First-principles data

Formula & Symmetry & Case & Theory & Remark & Result \\
\hline
Cs$_{2}$SnHgBr$_{6}$ & R$\bar{3}$ & - & SevenNet-0 (machine-learned potential) & - & volume 38.3 Å³/atom \\
Ba2Ag4Zn3Ga & C222 & - & SG4 & - & density of states within about 0.4 eV of the Fermi level 0.522 states/eV per atom \\
Pt$_{4}$Se$_{3}$SO$_{16}$ & Imm2 & - & hybrid DFT (HSE06) & - & volume 11.9 Å³/atom \\
Y$_{2}$Rh$_{2}$Zn & C2/c & - & PET-OMat-S (machine-learned potential) & - & volume 20.3 Å³/atom \\
V$_{3}$Cr$_{2}$W$_{3}$ & Fmmm & - & DFT-PBEsol & - & volume 13.6 Å³/atom \\
Ta5Nb3N6 & C2/m & - & vdW-DF-cx & - & density of states within about 0.4 eV of the Fermi level 0.351 states/eV per atom \\
BaBi2O6 & Fddd & W substituting for Bi, 1 in 8 & DFT-PBEsol & - & substitution energy -5.30 eV \\
Ca$_{3}$Cu$_{7}$ZnAg & R$\bar{3}$m & - & DFT-PBEsol & - & volume 16.2 Å³/atom \\
SrCuBiSe$_{3}$ & P2$_{1}$/m & - & optB88-vdW & - & calculated band gap 0.53 eV \\
Sr$_{4}$BiTe$_{3}$ & Pm$\bar{3}$m & point defect $\mathrm{I_{Te}}$, 1 out of 12 & DFT-PBEsol & - & substitution energy -1.08 eV \\
Zr4FeAg & P4/mcc & (110) surface, 9.2 Å film & AM05 & - & work function 2.53 eV \\
ScIn$_{2}$N$_{3}$ & Immm & point defect $\mathrm{Sc_{In}}^{0}$, 30 atoms per supercell, pure elements as reference & PET-OMat-S+D3(BJ) (machine-learned potential) & - & defect formation energy -4.44 eV \\
Sc$_{4}$InBiN$_{2}$ & P$\bar{6}$m2 & (11$\bar{2}$0) facet, 8.2 Å slab & hybrid DFT (HSE06) & - & density of states within about 0.2 eV of the Fermi level 0.459 states/eV per atom \\
Sr$_{2}$AgGeSi$_{2}$ & Fmmm & - & DFT (r2SCAN) & - & lattice constant a 8.536 Å; lattice constant b 9.279 Å; lattice constant c 14.75 Å \\
Cd$_{3}$HgSe$_{3}$S & Amm2 & - & WC & doubtful: the gap is so narrow that the bands may be inverted & mean electron mass 0.03 m_e \\
BaH$_{4}$O$_{2}$Br$_{2}$ & C2/c & - & r2SCAN+D3(BJ)-ATM & - & volume 15.8 Å³/atom \\